Within HSE06-D3(BJ)//r2SCAN+rVV10, the etch step (*O)Si(CH3)3 + HCl(g) → *OH + SiCl(CH3)3(g) (HCl breaking the last Si-O back bond) on OH-terminated SiO<sub>2</sub>(101) (α-cristobalite, single silanols, 4.9 OH nm⁻²) (1.63 nm² supercell) (remark: not checked against measurements) is found to have a pre-reaction adsorption energy (negative = favorable) of -0.26 eV, an E<sub>rxn</sub> (non-interacting products minus non-interacting reactants) of 0.30 eV, an energy of reaction from infinitely separated reactants to surface-bound products prior to desorption of -0.27 eV and a desorption energy E<sub>des</sub> of the volatile product of 0.57 eV.